Calculated properties

| crystal | symmetry | system | method | result |
|---|---|---|---|---|
| SnSiO4 | I4_1md, no. 109 | - | DFT-r2SCAN | volume 9.9 Å³/atom |
| Fe | Cm | - | DFT-r2SCAN | formation energy 0.10 eV/atom |
| TaNbC | P3m1 | neutral C vacancy | DFT-r2SCAN | change of the net moment by a vacancy 0.00 μB |
| LiTlAgInS4 | I-4 | - | r2SCAN+rVV10 | density 4.90 g/cm³; energy above competing phases 19 meV/atom; cohesive energy 3.42 eV/atom |
| Rh2CoSi | Fm-3m | - | DFT-r2SCAN | density 9.65 g/cm³; energy above competing phases 91 meV/atom; cohesive energy 5.54 eV/atom; states at Fermi level 0.48 per eV per atom |
| GeSi15C16 | Pm | - | r2SCAN+rVV10 | shear modulus 199 GPa; Young's modulus 461 GPa |
| bridgmanite (magnesium metasilicate) | Pnma, no. 62 | (111) facet | DFT-r2SCAN | surface energy 1.15 J/m2 |
| SrCu2SiSe4 | C2 | - | r2SCANh | calculated band gap 1.82 eV |
| Li5Ta6Se12 | P-31m | - | r2SCAN, with faces that a learned potential relaxed and DFT didn't | formation energy of a 5 nm particle, from slabs that a learned potential relaxed and DFT didn't -0.993 eV per atom |
| CaThGe2 | Cmcm, no. 63 | - | DFT-r2SCAN | volume 26.6 Å³/atom |
| CuInHfSe3 | Cmcm | - | r2SCAN+rVV10 | formation energy -0.93 eV/atom |
| Fe2Pd7 | C2/m, no. 12 | - | DFT-r2SCAN | volume 14.5 Å³/atom |
| Ni3Pt7B | Cmcm, no. 63 | - | DFT-r2SCAN | formation energy -0.11 eV/atom |
| GaAlN2 | Pmc2_1, no. 26 | - | an optimally tuned hybrid (PBE-based) | tuned share of exact exchange at short range 26.3 %; spread of the Wannier function that it's tuned on 1.38 Å² |
| Cs2Pt4Ge3Si | Amm2 | (001) surface | RPBE | adsorption energy of whole H2O in RPBE -0.46 eV |
| ZnBeGeSiN4 | Pmn2_1, no. 31 | - | derived from a search for surface states (r2SCAN) | share of the crystal's semilocal gap that the face keeps 87 % |
| (010) copper aluminum ditelluride surface | Pna2_1, no. 33 | - | r2SCAN+rVV10 | semilocal ionisation energy 5.03 eV; semilocal electron affinity 3.44 eV |
| Y2OsRh | Fm-3m, no. 225 | - | DFT-r2SCAN | magnetic moment 0.00 μB/atom |
| BaMgIn | P4/nmm | - | DFT-r2SCAN | magnetic moment 0.00 μB/atom |
| alpha-PbO2-type germanium dioxide | - | - | G₀W₀@r2SCAN (with r2SCAN's spin-orbit coupling added) | calculated least direct gap by G0W0 with spin-orbit coupling 4.72 eV; calculated excess of the least direct gap over the band gap by G0W0 with spin-orbit coupling 0.00 eV |
| CoPt2 | I4/mmm, no. 139 | neutral vacancy on the Co sublattice (V_{Co}), under cobalt-rich conditions | DFT-r2SCAN | formation energy 1.58 eV |
| Cs3BiSe4 | P21/c | - | r2SCAN+rVV10 | mean surface energy of the equilibrium shape 0.26 J/m²; share of the equilibrium shape on its main form of face 37 %; flatness of the equilibrium shape 1.14; elongation of the equilibrium shape 1.06; sphericity of the equilibrium shape 0.92; formation energy of a 5 nm particle -0.937 eV per atom |
| (001) TaW3B4 surface | Pm, no. 6 | - | DFT-PBEsol | surface energy 3.17 J/m2 |
| ThSiSe | P2_1/m, no. 11 | - | DFT-r2SCAN | bulk modulus 94 GPa |